Simulation summary

amorphous indium gallium zinc oxide with an atomic ratio of In:Ga:Zn = 5:1:6, In atom (bonded to 5 O at 2.04 to 2.30 Å), pristine, quenched model 4 by HSE06 on r²SCAN geometries (remark: such values missed their lab check, which had only other elements; a learned potential made the glass; the sign means little, as η is near 1) => indium-115 quadrupolar coupling C_Q -169 MHz
amorphous indium gallium zinc oxide with an atomic ratio of In:Ga:Zn = 1:1:2, In atom (bonded to 5 O; 3.06 Å from the defect) at interstitial H (charge +1; as a hydroxyl; nearest metals Ga at 2.3 Å, Zn at 2.4 Å, Zn at 2.5 Å, Zn at 2.6 Å and In at 3.1 Å) by LAK on r²SCAN geometries (remark: such values missed their lab check, which had only other elements; a learned potential made the glass) => indium-115 quadrupolar coupling C_Q -203 MHz
amorphous indium gallium zinc oxide with an atomic ratio of In:Ga:Zn = 4:2:3, In atom (bonded to 6 O at 2.09 to 2.31 Å), pristine, quenched model 2 by DFT-r2SCAN (remark: such values missed their lab check, which had only other elements; a learned potential made the glass) => indium-115 quadrupolar coupling C_Q -152 MHz, quadrupolar asymmetry parameter ηQ 0.36
amorphous indium gallium zinc oxide with an atomic ratio of In:Ga:Zn = 10:1:1, In atom (with a share of the trapped electrons; neighbours O at 2.10, 2.12, 2.20, 2.30 and 2.39 Å; nearest metal In at 3.15 Å; 2.09 Å from the defect) at an O vacancy (charge 0; the missing O was bonded to 3 In; nearest metals In at 1.7 Å, In at 2.1 Å, In at 2.1 Å, In at 3.1 Å and In at 3.6 Å) by LAK on r²SCAN geometries (remark: such values missed their lab check, which had only other elements; a learned potential made the glass; the sign means little, as η is near 1) => indium-115 quadrupolar coupling C_Q -156 MHz, quadrupolar asymmetry parameter ηQ 0.88